{"compound": "sodium indium sulfide (Na2In2S3)", "space_group": "C2/m", "system": "-0.8% (010) biaxial strain", "method": "DFT-PBE", "energy relative to the unstrained cell [meV/atom]": 0.752, "mean in-plane stress, positive in tension [GPa]": -0.504}
{"compound": "CsSnCl2Br", "space_group": "P4/mmm", "system": "+2% biaxial strain in the (001) plane", "method": "DFT-r2SCAN", "energy relative to the unstrained cell [meV/atom]": 4.912, "mean in-plane stress, positive in tension [GPa]": 1.133}
{"compound": "MgZn3S4", "space_group": "Pmm2", "system": "+3% biaxial strain in the (001) plane", "method": "SevenNet-0 (machine-learned potential)", "energy relative to the unstrained cell [meV/atom]": 8.818, "mean in-plane stress, positive in tension [GPa]": 2.200}
{"compound": "Os2RbO6 beta-pyrochlore", "system": "biaxially strained by -2.25% in the (001) plane, cell otherwise fixed", "method": "MACE-MPA-0 (machine-learned potential)", "energy relative to the unstrained cell [meV/atom]": 12.90, "mean in-plane stress, positive in tension [GPa]": -6.369}
{"compound": "CdI2-type HfSe2", "system": "+2% (0001) biaxial strain", "method": "DFT (LDA)", "energy relative to the unstrained cell [meV/atom]": 8.618, "mean in-plane stress, positive in tension [GPa]": 2.856}
{"compound": "barium manganese antimonide (BaMnSb2)", "space_group": "I4/mmm", "system": "biaxially strained by +2.4% in the (100) plane, cell otherwise fixed", "method": "CHGNet 0.3.0 (machine-learned potential)", "energy relative to the unstrained cell [meV/atom]": 4.832, "mean in-plane stress, positive in tension [GPa]": 1.050}
{"compound": "Al-Cu compound AlCu", "space_group": "P4/mmm", "system": "-2.25% [110] uniaxial strain", "method": "DFT-PBE", "remark": "doubtful", "energy relative to the unstrained cell [meV/atom]": 3.101, "uniaxial stress, positive in tension [GPa]": -2.903}
{"compound": "vanadium niobium tantalum carbide (V2Nb3Ta2C7)", "space_group": "R3m", "system": "-3% [0001] uniaxial strain", "method": "PET-OMat-S (machine-learned potential)", "energy relative to the unstrained cell [meV/atom]": 11.82, "uniaxial stress, positive in tension [GPa]": -11.54}
{"compound": "SiO2", "space_group": "I4/mmm", "system": "-1% [100] uniaxial strain", "method": "PET-OMAD-S (machine-learned potential)", "energy relative to the unstrained cell [meV/atom]": -0.003, "uniaxial stress, positive in tension [GPa]": -0.007}
{"compound": "rutile GeO2", "space_group": "P42/mnm", "system": "-0.8% (001) biaxial strain", "method": "DFT (LDA)", "energy relative to the unstrained cell [meV/atom]": 1.669, "mean in-plane stress, positive in tension [GPa]": -3.412}
{"compound": "ruthenium nickel silicide (RuNiSi2)", "space_group": "P21", "system": "+2% (001) biaxial strain", "method": "MACE-MPA-0 (machine-learned potential)", "energy relative to the unstrained cell [meV/atom]": 8.536, "mean in-plane stress, positive in tension [GPa]": 5.422}
{"compound": "lead tin titanium oxide (Pb2SnTiO6)", "space_group": "P4mm", "system": "-2% (001) biaxial strain", "method": "DFT-PBEsol", "energy relative to the unstrained cell [meV/atom]": 6.801, "mean in-plane stress, positive in tension [GPa]": -3.474}